- RuOF4 + H2S → Ru(OH)(SH)F4 addition transition state in the gas phase, along the singlet reaction coordinate: ωB97X-D3(BJ) (remark: spin-contaminated) H-S distance (breaking bond) 1.73 Å, MBO of the breaking H–S bond 0.41, Ru···S separation in the nascent bond 2.45 Å, MBO(Ru···S) for the bond being formed 0.94, H···O separation in the nascent bond 1.13 Å, MBO(H···O) for the bond being formed 0.54